HSE06 on r2SCAN+rVV10 geometries gives a freestanding (100)-oriented monoclinic Hf0.5Zr0.5O2 (P21/c) thin film with a thickness of 6 cation layers (Hf/Zr in alternate layers, double-sided adsorption, 2 NH3 per side, cell area 27 Å²) (remark: this method missed its lab check; sensitive to the arrangement of H; the k-mesh can miss a band edge) an ionisation potential from the bulk valence band maximum averaged over the two faces of 5.11 eV.

r2SCAN+rVV10 predicts that the band of the wag of SiH2 bonded to two Ge (2 modes per cell) at the reacting site before the step H* + H* → H2(g) (with both atoms from the first of two neighbouring top atoms that aren't dimerised (SiH-H and SiH-H); each site atom also has an outer H) on H-covered Ge(001)-2×1, with its top layer of Si (2.6 nm² surface cell) (remark: not checked against measurements; this method's intensities are noisy on Si and Ge, and weak ones by twofold or more) has an infrared intensity I⊥ (per cell, field perpendicular to the surface plane) of 0.0 km/mol.

harmonic transition-state theory on RPBE//rev-vdW-DF2 predicts that the surface step SiCH3* + H* → CH4* + Si* over Si-terminated NiSi2(111) has a common logarithm of the rate constant of the forward reaction in s⁻¹ per site, at 200 °C and unit coverages of -6.2, a common logarithm of the rate constant of the forward reaction in s⁻¹ per site, at 300 °C and unit coverages of -2.7, a common logarithm of the rate constant of the forward reaction in s⁻¹ per site, at 400 °C and unit coverages of -0.3 and a log10 of the reverse rate constant in s⁻¹ at 300 °C, per site at unit coverages of -6.7.

harmonic transition-state theory on rev-vdW-DF2 gives the reaction of an adsorbed oxygen atom with NH2* to produce surface-bound NH and OH species on the Si-terminated C49-TiSi2(021) facet (unit cell with a < c < b) (remark: this method missed its lab check on barriers) a common logarithm of the rate constant of the forward reaction in s⁻¹ per site, at 200 °C and unit coverages of 5.3, a common logarithm of the rate constant of the forward reaction in s⁻¹ per site, at 300 °C and unit coverages of 6.6, a common logarithm of the rate constant of the forward reaction in s⁻¹ per site, at 400 °C and unit coverages of 7.5 and a log10 of the reverse rate constant in s⁻¹ at 300 °C, per site at unit coverages of 10.6.